3C-SiC [F-43m], P on Si's site next to a vacancy of Si, 3C polytype, charge 0, spin 3/2, about Cs symmetry, nucleus: P with 4 C at 1.75 to 1.84 Å, part of the defect, 4.91 Å from the atom with the most spin by PBEsol on HSE06 geometries → net spin on the atom (in its Voronoi cell) 0.016 electrons
HfO2 [Pca21], Ti on Hf's site next to Zr on Hf's site, charge -1, spin 1/2, about C1 symmetry, nucleus: Zr with 7 O at 2.04 to 2.30 Å, part of the defect, 3.73 Å from the atom with the most spin by r2SCAN on HSE06 geometries (remark: the electron may be partly the host's own) → net spin on the atom (in its Voronoi cell) 0.010 electrons